With r²SCAN+U, we obtain for Na3V(SO4)3 (P-1) a stiffness coefficient c44 of 30.5 GPa, a stiffness coefficient c55 of 23.7 GPa, a stiffness coefficient c66 of 27.0 GPa, a stiffness coefficient c14 of 0.1 GPa, a stiffness coefficient c15 of -4.2 GPa and a stiffness coefficient c16 of -2.4 GPa.
Calculations on rhombohedral SnIn₄MgSe₈ (R3m) with r²SCAN+rVV10 yield a stiffness coefficient c11 of 83.2 GPa, a stiffness coefficient c12 of 46.2 GPa, a stiffness coefficient c13 of 41.2 GPa, a stiffness coefficient c33 of 77.2 GPa, a stiffness coefficient c44 of 11.2 GPa and a stiffness coefficient c14 of 8.5 GPa.